BaSrZr2As4O16 (C2/m) by GGA-PBEsol (remark: doubtful: the cell and its end members may not have kept one structure) -> ΔE_mix vs. C2/m BaZrAs2O8 and C2/m SrZrAs2O8 3.589 meV atom⁻¹